With LAK on r2SCAN geometries, we obtain for an O atom (bonded to 1 In, 1 Ga and 1 Zn; 3.82 Å from the defect) at interstitial H (charge -1; as a hydroxyl; nearest metals Ga at 2.3 Å, Zn at 2.6 Å, Ga at 2.7 Å, Ga at 3.0 Å and In at 3.6 Å) in a-InGaZnO4 (low density, 5.24 g/cc) (remark: such values missed their lab check; a learned potential made the glass; metals trap two of the electrons, and in HSE06 such forms are almost never as stable as charge +1; the sign means little, as η is near 1) a quadrupole coupling C_Q of ¹⁷O of -3.96 MHz.